Computed values

GGA-PBEsol predicts that Zn3CdMg2Te6 in P3m1 (+2.4% equibiaxial strain in (0001)) (remark: doubtful) has a direction-averaged optical dielectric constant of 7.872 and a n_avg (long-wavelength limit, mean over directions) of 2.806.